Simulation summary

Q: What does r2SCAN+rVV10 give for a SrZrO₃/BaZrO₃ superlattice (perovskite structure, (110) orientation) (fully relaxed P42/nmc cell, repeat of 1 + 1 cation layers) (remark: not checked against measurements)?
A: The effective coordination number of Ba is 10.6, the max. Ba displacement from ideal site is 0.08 Å, the average bond length dav of Zr is 2.099 Å, the length of the shortest bond to any zirconium atom is 2.095 Å, the effective coordination number of Zr is 6 and the max. Zr displacement from ideal site is 0.00 Å.

Q: What does r2SCAN give for a Zr–F defect pair (Zr_Hf–Fᵢ) in monoclinic HfO₂ [P2₁/c] (charge state -1) (remark: such values missed their lab check)?
A: The initial-state O 1s core-level binding energy shift relative to the pristine crystal for an atom 3.0 Å from the defect center (higher value of 2 inequivalent site types at that distance) is -0.14 eV, the O 1s initial-state CLS (binding-energy scale, perfect-crystal reference) of one atom at a distance of 3.1 Å from the defect centre is -0.21 eV, the O 1s initial-state CLS (binding-energy scale, perfect-crystal reference) of one atom at a distance of 3.2 Å from the defect centre is -0.26 eV, the O 1s initial-state CLS (binding-energy scale, perfect-crystal reference) of one atom at a distance of 3.3 Å from the defect centre is -0.35 eV, the O 1s initial-state CLS (binding-energy scale, perfect-crystal reference) of one atom at a distance of 3.4 Å from the defect centre is -0.19 eV and the O 1s initial-state CLS (binding-energy scale, perfect-crystal reference) of one atom at a distance of 3.7 Å from the defect centre is -0.34 eV.

Task: estimate the r2SCAN ΔSCF on r2SCAN+rVV10 geometries result for a C atom (bonded to 3 H and C; one of 3 alike) of intact adsorbed tBuCOOH on ZrO₂(-111) (monoclinic, hydroxylated, bridging OH at 4.5 nm⁻²) (adsorbed at an areal density of 0.75/nm²) (remark: not checked against measurements; at best metastable, as a reacted form is lower).
Answer: core-level C 1s binding-energy shift (relative to C bonded to 3 H and C in gaseous tBuCOOH, a mean over 3 such atoms) -0.44 eV, initial-state part of the C 1s shift (relative to C bonded to 3 H and C in gaseous tBuCOOH, a mean over 3 such atoms) 0.37 eV and final-state (screening) part of the C 1s shift (relative to C bonded to 3 H and C in gaseous tBuCOOH, a mean over 3 such atoms) -0.81 eV

Task: estimate the r2SCAN+rVV10 result for dicobalt hexacarbonyl tert-butylacetylene adsorbed on bare TiN(111), ending in Ti (non-dissociative adsorption, θ = 0.68 nm⁻²) (remark: this method missed its lab check; partly dissociated, with a bond stretched by over 18%; may include a change of the slab's magnetic state; the slab's magnetism is unchecked; the slab's magnetism is probably much exaggerated; at best metastable, as a reacted form is lower in r2SCAN+rVV10).
Answer: adsorption energy, defined as E(adsorbate/surface) − E(surface) − E(free adsorbate) -13.27 eV

Q: What does r2SCAN give for a Zn atom (neighbours O at 1.86, 1.94, 2.05 and 2.12 Å; nearest metal Zn at 2.71 Å; 2.72 Å from the defect) at an O vacancy (charge +2; the missing O was bonded to 2 In, 1 Ga and 1 Zn; nearest metals In at 2.1 Å, Ga at 2.4 Å, In at 2.7 Å, Zn at 2.7 Å and In at 3.5 Å) in amorphous phase of In-Ga-Zn-O with 2:1:1 cation stoichiometry (remark: such values missed their lab check; a learned potential made the glass)?
A: The nuclear quadrupole coupling constant C_Q of ⁶⁷Zn is -26.7 MHz and the asymmetry parameter of the nuclear quadrupole interaction is 0.87.

Task: estimate the r2SCAN result for an O atom (bonded to 5 Zn; 2.87 Å from the defect) at an O vacancy (charge +2; the missing O was bonded to 2 In and 2 Zn; nearest metals In at 2.2 Å, Zn at 2.2 Å, In at 2.4 Å, Zn at 2.5 Å and Zn at 3.2 Å) in amorphous InZnO_x (In/Zn = 1/5) (remark: such values missed their lab check; a learned potential made the glass; the structure isn't a minimum in HSE06; the sign means little, as η is near 1).
Answer: C_Q(¹⁷O) -1.94 MHz and asymmetry parameter of the nuclear quadrupole interaction 0.93

Q: What does r2SCAN molecular dynamics give for one impact of a neutral 25 eV Ne atom on (100)-oriented silicon with 13.5 × 10¹⁴ fluorine atoms/cm² added to its bare p(2×2) asymmetric-dimer surface (θ = 0°, impact point 0.1 Å from the uppermost Si atom, impact parameters 1.30 Å and 1.50 Å to two F atoms at +0.8 Å and +0.6 Å relative to the top, Ts = 0 K) (remark: not checked against measurements; one trajectory, not a mean)?
A: The number of ruptured slab bonds left unhealed between the remaining atoms after relaxation is 3 and the count of newly formed bonds among the remaining slab atoms after relaxation is 2.

Task: estimate the r2SCAN molecular dynamics result for a recoiling N atom in Si3N4 (β-Si3N4 structure, on a threefold axis, bonded to 3 Si, 182-atom cell at 0 K, kicked about 3° off [-1010], 50° from pointing at a bonded neighbour, on a line that passes 1.3 Å from the Si atom 1.1 Å ahead) (remark: not checked against measurements; may depend on what counts as a vacant site; the damage lies in a narrow window, as a stronger kick left none).
Answer: threshold displacement energy for Frenkel pair formation (not necessarily involving the struck atom) 19.7 eV

Task: estimate the rev-vdW-DF2 result for Al(C2H5)(dmap) adsorbed on Al/Cu-terminated θ-CuAl2(101) (dmap: 1-dimethylamino-2-propoxide).
Answer: C–O bond length in the adsorbate 1.45 Å, Al–N bond length in the adsorbate 2.09 Å and length of the longest C-N bond within the adsorbed species 1.49 Å

Task: estimate the RPBE//rev-vdW-DF2 result for the reaction Ir(C2H4)2(Cp)* → Ir(cyclo[CCHCHCHCH])(C2H4)2* + H* on Ir(111) precovered with 5.0 O per nm² (1.61 nm² surface supercell) (remark: the barrier may be too low, as DFT didn't follow the whole path; any barrier to entering the layer is left out; no saddle, as the path falls straight to the products).
Answer: maximum energy along the proposed reaction path, relative to the gas-phase reactant 0.94 eV

Task: estimate the binary-encounter-Bethe (BEB) theory on G0W0 levels//ωB97X-D3(BJ) result for gaseous Hf(MeCp)(NMe2) (name: (dimethylamido)(methylcyclopentadienyl)hafnium) (remark: not checked against measurements; a ground state's spin is unsure; spin-contaminated).
Answer: total ionisation cross section σ_ion for 50 eV electrons 29.8 Å², total ionisation cross section σ_ion for 70 eV electrons 30.6 Å², total ionisation cross section σ_ion for 100 eV electrons 29.2 Å², total ionisation cross section σ_ion for 200 eV electrons 22.6 Å², total ionisation cross section σ_ion for 500 eV electrons 13.0 Å² and total ionisation cross section σ_ion for 1000 eV electrons 7.84 Å²

Task: estimate the harmonic transition-state theory on optB88-vdW//rev-vdW-DF2 result for SiHI₂_ads → SiI₂_ads + H_ads on silicon-terminated Mo₅Si₃(110) (remark: the same calculation in rev-vdW-DF2 missed its lab check on barriers).
Answer: decadic logarithm of the forward rate coefficient in s⁻¹ at 200 °C 6.7, decadic logarithm of the forward rate coefficient in s⁻¹ at 300 °C 7.9, decadic logarithm of the forward rate coefficient in s⁻¹ at 400 °C 8.7 and common logarithm of the rate constant of the back reaction in s⁻¹ per site, at 300 °C and unit coverages 6.0

Q: What does ωB97M-V//ωB97X-D3(BJ) give for gaseous NbCl4(SMe2) (name: tetrachloro(dimethyl sulfide)niobium) (remark: not checked against measurements)?
A: The electron affinity (adiabatic) is 2.49 eV.

Task: estimate the LAK on r2SCAN geometries result for Ta-substituted anatase TiO₂ (I41/amd) ([Ta] = 9.1×10²⁰ cm⁻³, 3.12% of Ti sites) (neutral dopants in a periodic supercell, undoped r2SCAN lattice parameters, without SOC) (remark: the same calculation in HSE06 missed its lab check).
Answer: computed ΔEg on doping (host-like band edges) 0.067 eV

Q: What does r2SCAN give for a near-interface interstitial H atom in the Al₂O₃-on-Al₀.₂₅Ga₀.₇₅N(0001) stack (depth 4.6 Å in amorphous Al₂O₃ from interface 2 (N-polar (000-1) Al₀.₂₅Ga₀.₇₅N/a-Al₂O₃), q = +1: bonded to 1 O, q = -1: bonded to 1 Al) (remark: one site in one model; shallow levels aren't counted; its depth differs with its charge)?
A: The stable charge state q at EF = EV (Al₀.₂₅Ga₀.₇₅N) is 1 e and the stable charge state at the CBM of Al₀.₂₅Ga₀.₇₅N is -1 e.

Q: What does r2SCAN give for a N–Si defect pair (N_O–Si_Al) in θ-Al₂O₃ [C2/m] (charge 0, at a 4-fold site of O, Cs symmetry, atom: the defect's Si, with 1 N and 3 O as neighbours)?
A: The Einstein wavenumber ν̃_E in the stiffest direction with the remaining atoms held fixed is 671 cm-1, the second-highest vibrational wavenumber from the single-atom partial Hessian (all other atoms frozen) is 634 cm-1 and the Einstein wavenumber along the softest principal axis (all other atoms fixed) is 578 cm-1.

Q: What does HSE06 give for B on Ga's site next to Mn on Ga's site in wurtzite GaN [P63mc] (charge -1, spin 5/2, about C1 symmetry, nucleus: Ga with 4 N at 1.91 to 1.96 Å, 3.17 Å from the atom with the most spin, mean of 2 alike) (remark: the isotropic part lacks core polarization)?
A: The ⁶⁹Ga isotropic hyperfine coupling is 8.13 MHz and the ⁶⁹Ga anisotropic hyperfine parameter b (A∥ = a + 2b) is 0.62 MHz.

Task: estimate the transition-state theory on HSE06-D3(BJ)//r2SCAN+rVV10 with a ωB97M-V cluster correction result for the etch step (*O)3Si(OH) + H2O(g) + H2O(g) → (*O)2Si(OH)2 + *OH + H2O(g) (H2O breaking the Si-O back bond, with a second H2O as the proton's relay) on hydroxylated α-quartz SiO₂(10-10) with 7.6 vicinal silanols nm⁻² (1.31 nm² supercell) (remark: r2SCAN+rVV10 missed its lab check on barriers; a lower path may exist; the products lie above the transition state).
Answer: log10 of the elementary-step rate constant in s⁻¹ from the adsorbed state at T = 25 °C -28.4, log10 of the elementary-step rate constant in s⁻¹ from the adsorbed state at T = 250 °C -10.9 and log10 of the elementary-step rate constant in s⁻¹ from the adsorbed state at T = 600 °C -1.6

Q: What does ωB97X-D3(BJ) give for the gas-phase ligand exchange Cu(P(CH3)3)(acac) + BH3 → CuH(P(CH3)3) + BH2OC(CH3)(CHC(CH3)(O)) (acac: acetylacetonate)?
A: The ΔS‡(298 K, 1 bar) relative to separated reactants on the singlet surface is -159.6 J/(mol K) and the ZPE correction to the singlet barrier height measured from the isolated reactants is 7.2 kJ mol⁻¹.

Q: What does r2SCAN give for a Zn atom (bonded to 4 O; 3.65 Å from the defect) at an O vacancy holding one H (charge -1; as H on metal; the missing O was bonded to 2 In and 2 Zn; nearest metals In at 2.2 Å, In at 2.3 Å, Zn at 2.4 Å, Ga at 2.9 Å and Zn at 3.0 Å) in amorphous In-Ga-Zn oxide (In:Ga:Zn = 2:1:3) (remark: such values missed their lab check; a learned potential made the glass; it may ionize in a larger cell; metals trap two of the electrons, and in HSE06 such forms are almost never as stable as charge +1)?
A: The nuclear quadrupole coupling constant C_Q of ⁶⁷Zn is 30.8 MHz and the asymmetry parameter of the nuclear quadrupole interaction is 0.09.

Q: What does r2SCAN give for an In atom (bonded to 5 O; to 6 O without the defect; 2.38 Å from the defect) at an O vacancy holding one H (charge -1; as H on metal; the missing O was bonded to 2 In and 1 Ga; nearest metals Ga at 1.8 Å, In at 2.0 Å, In at 2.4 Å, In at 3.4 Å and In at 3.5 Å) in amorphous InGaO_x (In/Ga = 2/1) (remark: not checked against measurements; a learned potential made the glass; it may ionize in a larger cell; metals trap two of the electrons, and in HSE06 such forms are almost never as stable as charge +1; includes a lasting rearrangement of the glass; without the cell's charged background, about 0.2 eV higher per unit of positive charge; with the core hole its sign may differ)?
A: The initial-state chemical shift of the In 1s binding energy from its mean in the defect-free film is 0.05 eV and the initial-state indium 1s core-electron binding energy minus that of the same atom without the defect is 0.23 eV.

Task: estimate the HSE06 result for vanadium (V, which isn't a vacancy) on B's site in BN [F-43m] (charge 0, spin 1, about Td symmetry, nucleus: V with 4 N at 1.83 Å, part of the defect and with the most spin) (remark: transition-metal guests' couplings missed their lab check; the orbital term is left out, and may be large).
Answer: ⁵¹V anisotropic hyperfine coupling constant b (A∥ = A_iso + 2b) 0.00 MHz

Task: estimate the r2SCAN result for a Zn atom (bonded to 4 O; 3.62 Å from the defect) at an O vacancy (charge +2; the missing O was bonded to 4 Zn; nearest metals Zn at 1.9 Å, Zn at 2.1 Å, Zn at 2.4 Å, Zn at 3.0 Å and Zn at 3.3 Å) in amorphous Ga-Zn oxide (Ga:Zn = 1:2) (remark: such values missed their lab check; a learned potential made the glass).
Answer: nuclear quadrupole coupling constant C_Q of ⁶⁷Zn 16.1 MHz and asymmetry parameter of the nuclear quadrupole interaction 0.86

Task: estimate the HSE06 (partly with r2SCAN force constants) + T-matrix and Boltzmann transport result for B in an interstitial position in Ge (q = -1, n_def = 1 × 10²⁰ cm⁻³, no scattering by free carriers) (remark: the same calculation in r2SCAN missed its lab check on dopants that give free carriers; rough, as its electronic state depends on the k-points).
Answer: LTC at 300 K with the defect modelled as massless and altering only the interatomic force constants 31.3 W/(m K)

Task: estimate the LDA result for orthorhombic antipolar Hf₀.₇₅Zr₀.₂₅O₂ (space group No. 61, Pbca) containing lanthanum on 6.25% of its cation sites and charge-balancing oxygen vacancies on 1.56% of its O sites (fully relaxed, single Hf₂₃Zr₇La₂O₆₃ SQS) (remark: not checked against measurements).
Answer: smallest of the three pseudocubic lattice parameters 4.986 Å, median of the three pseudocubic lattice parameters 5.051 Å and max(apc, bpc, cpc) 5.213 Å

Q: What does rev-vdW-DF2 give for HCOOH(ads) → HCOO(ads) + H(ads) on Ru(10-15) at a C₂H₅ precoverage of 5.9 nm⁻² (1.35 nm² surface supercell) (remark: this method missed its lab check on clean surfaces' barriers; the layer has a lower arrangement that the search missed; the layer rearranges into a higher form than its reference, and a lower one may exist; the search may have missed a lower arrangement of the layer)?
A: The transition-state energy relative to that on the clean surface, both referenced to the gas phase is 0.59 eV.

Task: estimate the r2SCAN+rVV10 with HSE06 band edges result for O in an interstitial position in hexagonal MoTe₂ (remark: a lower state may be missing; a charge may not be stable).
Answer: E(0/-1) - E_VBM 1.19 eV and E_CBM - E(0/-1) 0.00 eV

Task: estimate the HSE06 ΔSCF result for a Si atom (bonded to 4 O at 1.62 to 1.66 Å; 2.7 Å from the defect's centre; 4.4 Å into the amorphous SiO2 from the interface) at an O vacancy (charge +2; 6.2 Å into the amorphous SiO2 from the interface) in a stack of monoclinic-phase (001) HfO₂ on top of a-SiO₂ (remark: atoms' shifts narrowly missed their lab check; one small model of the interface; includes a wider rearrangement of the stack; atoms move off their sites; the frozen core made Si's shifts 12% too large in test molecules; not converged with the cell's size).
Answer: Si 2p chemical shift relative to the same atom in the absence of the defect 0.83 eV

Q: What does r2SCAN+rVV10 give for m-phase HfO₂ (P21/c) containing aluminum at 9.38% and vanadium at 9.38% of all cations (fully relaxed, single Hf₂₆Al₃V₃O₆₄ SQS) (remark: not checked against measurements)?
A: The computed bandgap energy (counting any defect levels) is 2.24 eV.

Task: estimate the r2SCAN on r2SCAN+rVV10 geometries result for the reaction Ti-O + CH3OH → Ti-OCH3 + H-O of one molecule with one Ti-O bond in amorphous TiO2 (at one 1.96 Å bond picked as typical, with the attacked Ti bonded to 6 O, and the leaving O to 3 Ti at angles of 99° and 102° to the bond) (remark: barely checked against measurements; a learned potential made the glass; other bonds change too; probably about 0.2 eV too low, to judge by coupled cluster on molecules; the search is unsure in glasses with a metal; includes the molecule's move from another atom, where it may react more easily; the attacked bond doesn't fully break).
Answer: E_act with respect to the molecule's most favorable state next to the bond 3.72 eV

Q: What does LAK on r2SCAN geometries give for a Ga atom (bonded to 4 O at 1.85 to 1.89 Å) (the higher in coupling of 2 such) in amorphous In-Ga oxide (In:Ga = 1:1) (defect-free, quenched sample 5) (remark: such values missed their lab check; a learned potential made the glass)?
A: The nuclear quadrupole coupling constant C_Q of ⁷¹Ga is 22.8 MHz.

Task: estimate the LAK on r2SCAN geometries result for an O atom (bonded to 2 Ga and 1 Zn; 2.80 Å from the defect) at an O vacancy holding one H (charge -1; as H on metal; the missing O was bonded to 3 Ga; nearest metals Ga at 1.5 Å, Ga at 2.0 Å, Zn at 2.7 Å, Ga at 2.8 Å and Zn at 3.4 Å) in amorphous GaZnO_x (Ga/Zn = 2/1) (remark: such values missed their lab check; a learned potential made the glass; metals trap two of the electrons).
Answer: C_Q(¹⁷O) 5.06 MHz